Simulation summary

Calculations on monolayer PtSe2 on ZrC(100) with r2SCAN+rVV10 with HSE06 band edges (remark: this method failed a lab check: a barrier's change between two contacts, against spectra) yield an n-SBH of 0.439 eV and a p-SBH of 1.302 eV.

With r2SCAN+rVV10 with HSE06 band edges, we obtain for W(111) (Im-3m) on an orthorhombic Ag3AsS4(010) substrate (remark: this method failed a lab check: a barrier's change between two metals on one substrate) an n-SBH of 0.92 eV and a p-SBH of 0.67 eV.